Computed values

crystal; symmetry; functional; remark; result
YHfCo10; Pmmm; DFT-r2SCAN; -; magnetic moment 1.28 μB per atom
Rb3Ac2ThS6; C2/m; r2SCAN+rVV10; -; calculated band gap with spin-orbit coupling 0.00 eV
Pd2Pt5Si3; Cmc2_1; DFT-r2SCAN; -; formation energy -0.65 eV per atom
Pt2Bi3Sb; P2_1; r2SCAN+rVV10; -; "plasma frequency 2.80 eV; rms Fermi velocity 5.63 ×10⁵ m/s; resistivity times mean free path 38.3 ×10⁻¹⁶ Ω m²; lowest plasma frequency 2.72 eV; highest plasma frequency 2.89 eV; resistivity times mean free path along best axis 36.5 ×10⁻¹⁶ Ω m²"
Rb2LaF6; P-62m; DFT-HSE06; -; calculated band gap 0.00 eV
LiTlPtF6; P-31c; DFT-r2SCAN; -; formation energy -2.07 eV per atom
TaCuSi2; P4/nmm; DFT-r2SCAN; -; "nearest neighbours (Cu–Si) 2.40 Å; nearest neighbours (Si–Si) 2.52 Å; nearest neighbours (Ta–Si) 2.64 Å"
Y2Zn3Si; Pmm2; DFT-r2SCAN; -; "mean Bader basin volume (Y) 16.4 Å³; mean Bader basin volume (Zn) 20.9 Å³; mean Bader basin volume (Si) 24.2 Å³"
Ho3ScO6; R-3; DFT-HSE06; 4f levels left out; calculated band gap 6.09 eV
K3Tl3NiBr8; R-3m; r2SCAN+U+rVV10; -; "electron mass (in the ab plane) 8.8 m_e; electron mass (along c) 5.8 m_e"
Tm5Pt3; P6_3/mcm; DFT-r2SCAN; -; resistivity times mean free path along worst axis 26.5 ×10⁻¹⁶ Ω m²
CeHIBr; P-3m1; DFT-HSE06; -; calculated band gap 3.82 eV
CoNi15Zn4; P4/mmm; DFT-r2SCAN; -; "mean Bader basin volume (Co) 10.3 Å³; mean Bader basin volume (Ni) 11.1 Å³; mean Bader basin volume (Zn) 10.4 Å³"
Y3IrO; Cmcm; DFT-r2SCAN; -; "plasma frequency 2.31 eV; rms Fermi velocity 2.67 ×10⁵ m/s; resistivity times mean free path 27.6 ×10⁻¹⁶ Ω m²; lowest plasma frequency 1.32 eV; highest plasma frequency 2.75 eV; resistivity times mean free path along best axis 20.9 ×10⁻¹⁶ Ω m²"
ZrPd8Bi2; P-1; DFT-r2SCAN; -; states at the Fermi level 0.45 per eV per atom
RbSr2SbO5; Immm; DFT-r2SCAN; -; "field gradient Vzz (Rb) 9.47 ×10²¹ V/m²; field gradient's asymmetry (Rb) 0.16; quadrupole coupling size (Rb) 30.6 MHz; highest NQR line (Rb) 15.4 MHz; field gradient Vzz (Sr) 5.09 ×10²¹ V/m²; field gradient's asymmetry (Sr) 0.41"